DFT results

[MS-B86bl] LaLu3N2Se2F2 (Cm), +1% biaxial strain in the (010) plane: theoretical minimum direct band gap = 2.024 eV
[PBEsol] TeS (P1), -3% biaxial strain in the (001) plane, other dimensions held: lowest Γ-point phonon frequency excluding acoustic modes (imaginary reported as negative) = 42.61 cm⁻¹
[PBEsol] K₃ZnF₆ (P1̄), under biaxial strain of +3% in the (001) plane: ΔE vs. the undeformed cell = 0.948 meV atom⁻¹, average in-plane stress (tensile positive) = 0.243 GPa
[HSE06] Ca₂Au₃Ga (Pmm2): cell volume per atom = 22.8 Å^3/atom
[rev-vdW-DF2] Ta₂HfW₅ (P4̄m2): cell volume per atom = 16.8 Å^3/atom
[r2SCAN+rVV10] ordered MoS₀.₅Se₀.₅Te (R3m), under biaxial strain of -2.4% in the (0001) plane (remark: without LO-TO splitting): highest-frequency Γ mode without LO–TO splitting = 423 cm⁻¹
[r2SCAN] Ru₇Co (Fm3̄m): E_f = 0.19 eV/atom
[rVV10] SeS2 (P1) (remark: doubtful: it relaxed to a cell whose proportions differ from the given one's by over 8%): lowest Γ-point phonon frequency excluding acoustic modes (imaginary reported as negative) = 29.00 cm⁻¹
[AM05] Sc₂RuPd (P4/mmm): E_f = -0.76 eV/atom
[r2SCAN] ordered ZnS₀.₄Se₀.₆ (R3̄m): E_f = -0.58 eV/atom
[PBEsol] Ta₂NbN₃ (Cm): bulk elastic modulus = 355 GPa
[r2SCAN] Heusler MnCo₂Si (Fm3̄m), under biaxial strain of +0.5% in the (001) plane: density = 7.627 g/cc, average nearest-neighbour interatomic distance = 2.422 Å, minimum first-shell coordination distance d_min of Mn = 2.422 Å, longest Mn bond length in the first coordination shell = 2.422 Å, strain along the (001) plane normal = -0.528 %